DFT results

| Crystal | Symmetry | Method | Remark | Formation enthalpy [eV atom⁻¹] |
|---|---|---|---|---|
| TiZrMoIr | F-43m | PET-OMat-S (machine-learned potential) | - | -0.54 |
| MgZnS2 | R-3m | r2SCAN+D3(BJ) | - | -1.06 |
| KNaAu2Te2 | Amm2 | GGA-PBEsol | doubtful: it relaxed to a cell whose proportions differ from the given one's by over 8% | -0.49 |
| NbAuAg | Cmme | r²SCAN | - | -0.12 |